Calculated properties

Q: What does hybrid DFT (HSE06) give for a La-for-Hf substitution (La(Hf)) in monoclinic HfO2 (net spin 2 μB at charge +1 and 1 μB at charge 0) (remark: the same atoms are lower as another defect; such energies were too low in their lab check)?
A: The vertical emission energy if radiative (electron capture at charge +1) is 3.88 eV.